Simulation summary

PBEsol on HSE06 geometries predicts that a complex of Si-site As and Si-site C (As_Si–C_Si) in quartz (SiO2) (space group #154) (charge 0, spin 1/2, about C1 symmetry, nucleus: O with 1 Si at 1.62 Å and 1 As at 1.81 Å, 1.81 Å from the atom with the most spin) (remark: this charge is never the stable one) has an isotropic ¹⁷O hyperfine coupling a of -105 MHz, an axial ¹⁷O hyperfine coupling b (A∥ = a + 2b) of -33.1 MHz, a quadrupole coupling eQVzz/h of ¹⁷O of -6.18 MHz and a net spin on the atom (in its Voronoi cell) of 0.200 electrons.

ωB97X-D3(BJ) predicts that the gas-phase SiH2Cl2···AlI3 adduct formed prior to ligand exchange to SiHCl2I and AlHI2 (calculated as a singlet) has an entropy at 298 K and 1 bar relative to the separated reactants of -154.4 J/(mol K), a Cl-Al distance (additional bond between the two reactants) of 2.44 Å, a Cl-Al Mayer bond order (additional bond between the two reactants) of 0.46 and a total Hirshfeld charge on the first reactant's atoms of 0.20 e.